DLPNO-CCSD(T)/CBS//B3LYP-D4 plus ωB97M-V/SMD solvation gives HBr + InCl2(SbH2)(H2O) → InBrCl2(H2O) + SbH3 (in water) (1 M in pure H2O, no dissociation, no explicit solvent waters) (remark: checked against only a few measurements) a Gibbs free energy change for the reaction at 25 °C of -30.1 kJ mol⁻¹. CCSD(T)//ωB97X-D3(BJ) gives the gas-phase dissociative ionization e⁻ + TaCl(OMe) → TaCl + OCH3⁺ (rearranged) + 2 e⁻ (remark: not checked against measurements; a ground state's spin is unsure) a 0 K thermochemical limit for the reaction of 12.60 eV. LC-ωPBE-D3(BJ)/SMD//B3LYP-D4 predicts that Si-Si bond oxidation by Br2 in water (silicon cluster model Si(SiH3)F2-SiH3) (microsolvated by 3 additional waters, 1 mol/L etchant, concerted oxidation) (remark: this method missed its lab check) has a Gibbs free energy barrier at 25 °C (largest rise from the reactants or any preceding minimum) of 80.3 kJ mol⁻¹ and a log10 of the per-bond transition state theory rate in s⁻¹ at 25 °C in 1 M etchant of -1.3. DFT-r2SCAN gives Mn_Ru at the (111) CTB in ruthenium (Fm-3m, #225) (remark: not checked against measurements) an E_seg at the site nearest the fault plane, negative for binding of 0.068 eV and a segregation energy at the lowest-energy site near the fault (negative = bound) of -0.070 eV.